compound  symmetry  theory  strongest infrared line [cm-1]  strongest infrared line's intensity [km/mol]  total infrared intensity [km/mol]  highest polar longitudinal frequency [cm-1]
RbTmO2  R-3m, No. 166  r²SCAN  243  1833  2444  509
La2MnGaO6  P21/c, No. 14  r²SCAN+U and HSE06  368  1137  9407  695
BaSr2As2  P-3m1, No. 164  r²SCAN+rVV10 and r²SCAN  158  599  1104  198
CsNa2BO3  Pmmn, No. 59  r²SCAN  1134  1110  3207  1301
Sr3B6O11F2  P21  r²SCAN  932  1879  17090  1446
Sr5CaS6  C2/m  r²SCAN+rVV10 and r²SCAN  183  824  4359  304
MgSiF6  R-3, No. 148  r²SCAN  724  1179  2819  863
AgAlGeTe4  I-4, No. 82  r²SCAN+rVV10 and r²SCAN  315  518  1172  324
Na4Ga3Si3O12Cl sodalite  -  r²SCAN  924  4132  11908  1023
rhombohedral double perovskite Ba2BiTaO6  -  r²SCAN  93  4399  16138  641
CsCOF3  P21/c  r²SCAN  1571  793  2757  1630
NiCO3  R-3c, No. 167  r²SCAN+U and HSE06  1415  3134  3841  1581
CaSi(BO3)2  R-3, No. 148  r²SCAN  1266  4516  9156  1439
MgNi4CoO8  P-1, No. 2  r²SCAN+U and HSE06  525  1792  7111  683
MgNbRuIn  F-43m  r²SCAN  168  2763  3001  315
YAgSe2  P212121, No. 19  r²SCAN  147  336  1134  229
Ag2PdCl4  Cmce, No. 64  r²SCAN  313  77.4  443  325
Ga2SbP  I-42d, No. 122  r²SCAN  355  331  994  368
BaGaAlO4  C2, No. 5  r²SCAN  735  478  4129  893
LaSiBO5  P3121, No. 152  r²SCAN  883  1966  7137  1132
YAgTeS  R-3m, No. 166  r²SCAN+rVV10 and r²SCAN  262  785  1457  308
BaTi8O16  P-1, No. 2  r²SCAN+U and HSE06  244  5725  40614  812
Ag2HgGeTe3S  Cm, No. 8  r²SCAN+rVV10 and r²SCAN  360  513  1377  375
MgSnF6  R-3, No. 148  r²SCAN  583  665  1950  667
PbFCl-type NdOCl  -  r²SCAN  349  1164  1751  552
Bi2GeSe4  R3m, No. 160  r²SCAN+rVV10 and r²SCAN  93  2092  3019  202
ZrSnO4  Cmmm, No. 65  r²SCAN  339  2287  6650  751
AgCd2InS4  I-42m  r²SCAN+rVV10 and r²SCAN  235  738  2142  337
AgInHfS4  Imma  r²SCAN  179  694  3284  348
graftonite Fe3(PO4)2  P21/c, No. 14  r²SCAN+U and HSE06  1004  1479  8864  1170
columbite-type MgV2O6  -  r²SCAN  604  1962  12032  955
LiErP4O12  C2/c  r²SCAN  1038  2860  13243  1340